DFT results

Task: estimate the r²SCAN result for Mg$_3$ZnO$_4$ (space group I4/mmm).
Answer: shear modulus 120 GPa and Young's modulus 292.7 GPa

Q: What does r²SCAN give for Sc5MgAl4 (space group P4/mmm)?
A: The shear modulus is 44 GPa and the Young's modulus is 110 GPa.